Simulation summary

NaOCN (Ima2)
functional: DFT (PBE)
average volume per atom: 14.5 Å³ per atom